Simulation summary

| Compound | Symmetry | Functional | Remark | Energy of mixing from CdHgZn2P2Br2 and CdHgZn2P2Cl2 in the Pmm2 structure [meV/atom] |
|---|---|---|---|---|
| Cd2Hg2Zn4P4BrCl3 | Fmm2 | DFT (LDA) | doubtful: it includes the strain energy of another functional's geometry | -0.228 |
| ordered Cd0.5Hg0.5ZnPBr0.75Cl0.25 | Fmm2, no. 42 | DFT-PBEsol | - | 0.302 |
| ordered Cd0.5Hg0.5ZnPBr0.5Cl0.5 | Cm, no. 8 | DFT-PBEsol | - | 1.288 |